First-principles data

We ran r²SCAN on AuInS2 (#166) and found that its volumetric mass density is 6.543 g/cm^3, its mean nearest-neighbour distance is 2.368 angstrom, its lattice constant a is 3.884 angstrom, its c-axis lattice parameter is 21.90 angstrom and its mean In-site bond distance (CN = 6) is 2.628 angstrom. We ran r²SCAN on BeZnTeS (Pm) and found that its volumetric mass density is 4.636 g/cm^3, its mean nearest-neighbour distance is 2.286 angstrom, its lattice constant a is 5.489 angstrom, its lattice parameter b is 3.901 angstrom, its c-axis lattice parameter is 7.831 angstrom and its conventional unit cell angle β is 90.14 degrees. When Gd2YAg2Al (#107) is calculated with GGA-PBEsol, the volumetric mass density is 7.692 g/cm^3, the mean nearest-neighbour distance is 3.103 angstrom, the lattice constant a is 5.068 angstrom, the c-axis lattice parameter is 21.72 angstrom, the mean interatomic distance between yttrium and its 8 nearest neighbouring atoms is 3.114 angstrom and the mean interatomic distance between gadolinium and its 8 nearest neighbouring atoms is 3.114 angstrom. We ran r²SCAN on Rb3AuI4 (#65) and found that its volumetric mass density is 4.004 g/cm^3, its mean nearest-neighbour distance is 3.148 angstrom, its lattice constant a is 10.84 angstrom, its lattice parameter b is 13.73 angstrom, its c-axis lattice parameter is 5.354 angstrom and its mean Au-site bond distance (CN = 6) is 3.585 angstrom. We ran r²SCAN on Mg2SiTe3Se (#8) and found that its volumetric mass density is 3.902 g/cm^3, its mean nearest-neighbour distance is 2.475 angstrom, its lattice constant a is 9.327 angstrom, its lattice parameter b is 9.142 angstrom, its c-axis lattice parameter is 7.026 angstrom and its conventional unit cell angle β is 130.1 degrees. When Y2Ag (#140) is calculated with r²SCAN, the volumetric mass density is 5.700 g/cm^3, the mean nearest-neighbour distance is 3.133 angstrom, the lattice constant a is 7.296 angstrom, the c-axis lattice parameter is 6.254 angstrom and the mean Y-site bond distance (CN = 4) is 3.136 angstrom. We ran r2SCAN+D3(BJ) on Zr4P2SeS3 (#6) and found that its volumetric mass density is 4.717 g/cm^3, its mean nearest-neighbour distance is 2.588 angstrom, its lattice constant a is 6.383 angstrom, its lattice parameter b is 3.688 angstrom, its c-axis lattice parameter is 9.248 angstrom and its conventional unit cell angle β is 103.3 degrees. When Na3LuBr6 (R3) is calculated with HSE06, the volumetric mass density is 3.868 g/cm^3, the mean nearest-neighbour distance is 2.817 angstrom, the lattice constant a is 7.362 angstrom, the c-axis lattice parameter is 19.85 angstrom and the mean Br-site bond distance (CN = 4) is 2.948 angstrom. We ran r²SCAN on HfAgZn2 (#216) and found that its volumetric mass density is 10.48 g/cm^3, its mean nearest-neighbour distance is 2.779 angstrom, its lattice constant a is 6.418 angstrom and its mean Ag-site bond distance (CN = 8) is 2.779 angstrom. We ran GGA-PBEsol on Sc4SbAs3 (#221) and found that its volumetric mass density is 5.180 g/cm^3, its mean nearest-neighbour distance is 2.763 angstrom, its lattice constant a is 5.526 angstrom, its mean interatomic distance between antimony and its 6 nearest neighbouring atoms is 2.763 angstrom and its mean interatomic distance between arsenic and its 6 nearest neighbouring atoms is 2.763 angstrom. We ran GGA-PBEsol on NbCo4Ga (#216) and found that its volumetric mass density is 9.373 g/cm^3, its mean nearest-neighbour distance is 2.441 angstrom, its lattice constant a is 6.560 angstrom and its mean Ga-site bond distance (CN = 16) is 2.748 angstrom. We ran GGA-PBEsol on TaW3C2N2 (#156) and found that its volumetric mass density is 15.76 g/cm^3, its mean nearest-neighbour distance is 2.182 angstrom, its lattice constant a is 2.880 angstrom, its c-axis lattice parameter is 11.51 angstrom and its mean W-site bond distance (CN = 6) is 2.188 angstrom. We ran r²SCAN on MoCuPt (#107) and found that its volumetric mass density is 13.98 g/cm^3, its mean nearest-neighbour distance is 2.668 angstrom, its lattice constant a is 2.736 angstrom, its c-axis lattice parameter is 11.25 angstrom and its mean Cu-site bond distance (CN = 12) is 2.691 angstrom. We ran r²SCAN on Li2TlP (#225) and found that its volumetric mass density is 5.838 g/cm^3, its mean nearest-neighbour distance is 2.845 angstrom, its lattice constant a is 6.570 angstrom and its mean P-site bond distance (CN = 8) is 2.845 angstrom. When CdAlPSe (#160) is calculated with r²SCAN, the volumetric mass density is 4.323 g/cm^3, the mean nearest-neighbour distance is 2.441 angstrom, the lattice constant a is 4.019 angstrom, the c-axis lattice parameter is 20.55 angstrom and the mean P-site bond distance (CN = 4) is 2.441 angstrom. We ran r²SCAN on WRuPtNi (#47) and found that its volumetric mass density is 16.32 g/cm^3, its mean nearest-neighbour distance is 2.628 angstrom, its mean interatomic distance between ruthenium and its 12 nearest neighbouring atoms is 2.689 angstrom and its mean interatomic distance between platinum and its 12 nearest neighbouring atoms is 2.689 angstrom. We ran r²SCAN on Ag3ZrF7 (Cm) and found that its volumetric mass density is 5.691 g/cm^3, its mean nearest-neighbour distance is 2.145 angstrom, its lattice constant a is 7.727 angstrom, its c-axis lattice parameter is 6.272 angstrom, its conventional unit cell angle β is 120.0 degrees and its mean Zr-site bond distance (CN = 7) is 2.071 angstrom. When ZrTiB4 (P6/mmm) (1 + 1 superlattice) is calculated with r²SCAN, the volumetric mass density is 5.373 g/cm^3, the mean nearest-neighbour distance is 2.014 angstrom, the lattice constant a is 3.096 angstrom, the c-axis lattice parameter is 6.790 angstrom, the mean interatomic distance between titanium and its 12 nearest neighbouring atoms is 2.389 angstrom and the mean interatomic distance between zirconium and its 12 nearest neighbouring atoms is 2.543 angstrom. When SnS2 (hexagonal, P-3m1) is measured, the density is 4.5 g/cm³. When tin disulfide (#166) is calculated with r2SCAN+rVV10, the volumetric mass density is 4.343 g/cm^3, the mean nearest-neighbour distance is 2.571 angstrom, the lattice constant a is 3.662 angstrom, the c-axis lattice parameter is 18.06 angstrom and the mean Sn-site bond distance (CN = 6) is 2.571 angstrom. As measured, SrZnGeS4 (orthorhombic, Fdd2) has a density of 3.612 g/cm³ (X-ray density). We ran r²SCAN on SrZnGeS4 (#82) and found that its volumetric mass density is 3.507 g/cm^3, its mean nearest-neighbour distance is 2.358 angstrom, its lattice constant a is 6.521 angstrom, its c-axis lattice parameter is 7.883 angstrom and its mean Sr-site bond distance (CN = 4) is 3.068 angstrom. We ran r²SCAN on Pb3Ge2Si (#44) and found that its volumetric mass density is 7.101 g/cm^3, its mean nearest-neighbour distance is 2.568 angstrom, its lattice constant a is 4.451 angstrom, its lattice parameter b is 13.21 angstrom, its c-axis lattice parameter is 6.322 angstrom and its mean Pb-site bond distance (CN = 4) is 2.825 angstrom. We ran r²SCAN on BaRhZn2 (#160) and found that its volumetric mass density is 6.524 g/cm^3, its mean nearest-neighbour distance is 2.708 angstrom, its lattice constant a is 4.393 angstrom and its mean Zn-site bond distance (CN = 6) is 2.589 angstrom. When CsGeP (P3m1) is calculated with r²SCAN, the volumetric mass density is 4.498 g/cm^3, the mean nearest-neighbour distance is 2.817 angstrom, the lattice constant a is 3.874 angstrom, the c-axis lattice parameter is 6.717 angstrom and the mean Cs-site bond distance (CN = 6) is 3.593 angstrom. We ran r²SCAN on PbSn3Se4 (Cmmm) and found that its volumetric mass density is 6.578 g/cm^3, its mean nearest-neighbour distance is 3.011 angstrom, its lattice constant a is 8.552 angstrom, its lattice parameter b is 12.12 angstrom, its c-axis lattice parameter is 4.281 angstrom and its mean interatomic distance between selenium and its 6 nearest neighbouring atoms is 3.027 angstrom. We ran r²SCAN on Ag2AsPN4 (I-4) and found that its volumetric mass density is 6.598 g/cm^3, its mean nearest-neighbour distance is 1.849 angstrom, its lattice constant a is 4.967 angstrom, its c-axis lattice parameter is 7.706 angstrom, its mean interatomic distance between phosphorus and its 4 nearest neighbouring atoms is 1.648 angstrom and its mean interatomic distance between arsenic and its 4 nearest neighbouring atoms is 1.791 angstrom. We ran HSE06 on Rb2NaInCl6 (#225) and found that its volumetric mass density is 2.976 g/cm^3, its mean nearest-neighbour distance is 2.779 angstrom, its lattice constant a is 10.52 angstrom and its mean In-site bond distance (CN = 6) is 2.516 angstrom. When Li2CdSiSe2Te2 (#42) is calculated with r²SCAN, the volumetric mass density is 4.346 g/cm^3, the mean nearest-neighbour distance is 2.467 angstrom, the lattice constant a is 8.336 angstrom, the lattice parameter b is 8.655 angstrom, the c-axis lattice parameter is 12.02 angstrom and the mean Li-site bond distance (CN = 4) is 2.632 angstrom. We ran r²SCAN on ZrCr2Mn (#216) and found that its volumetric mass density is 7.748 g/cm^3, its mean nearest-neighbour distance is 2.592 angstrom, its lattice constant a is 5.986 angstrom and its mean Zr-site bond distance (CN = 8) is 2.592 angstrom. When Cu2CdPbS2Se2 (#42) is calculated with r²SCAN, the volumetric mass density is 5.859 g/cm^3, the mean nearest-neighbour distance is 2.403 angstrom, the lattice constant a is 8.128 angstrom, the lattice parameter b is 8.175 angstrom, the c-axis lattice parameter is 11.41 angstrom and the mean Pb-site bond distance (CN = 4) is 2.661 angstrom. We ran r²SCAN on HfAuZn2 (#225) and found that its volumetric mass density is 12.97 g/cm^3, its mean nearest-neighbour distance is 2.761 angstrom, its lattice constant a is 6.376 angstrom and its mean Hf-site bond distance (CN = 8) is 2.761 angstrom. We ran r²SCAN on Co2Al3 (#164) and found that its volumetric mass density is 4.945 g/cm^3, its mean nearest-neighbour distance is 2.401 angstrom, its lattice constant a is 3.993 angstrom, its c-axis lattice parameter is 4.835 angstrom and its mean Co-site bond distance (CN = 11) is 2.515 angstrom. When Na2N2C2SO (#6) is calculated with rVV10, the volumetric mass density is 1.804 g/cm^3, the mean nearest-neighbour distance is 1.547 angstrom, the lattice constant a is 3.782 angstrom, the lattice parameter b is 6.723 angstrom, the c-axis lattice parameter is 5.468 angstrom and the conventional unit cell angle β is 104.7 degrees.